First-principles data

Formula & Symmetry & Functional & Result \\
\hline
LiCu₂AgZrSe₄ & P4̄2m, tetragonal & SevenNet-0 (machine-learned potential) & arithmetic mean of the Voigt and Reuss shear moduli 6.21 GPa; Hill Young's modulus EH 17.69 GPa; highest Γ-point phonon frequency of the simulation cell 274.2 cm-1; Voigt-Reuss-Hill Poisson ratio ν_VRH 0.424 \\
CoCu & R3̄m, rhombohedral & SevenNet-0 (machine-learned potential) & arithmetic mean of the Voigt and Reuss shear moduli 33.58 GPa; Hill Young's modulus EH 94.61 GPa; c11 268.4 GPa; c12 158.5 GPa; c13 117.5 GPa; c33 240.1 GPa \\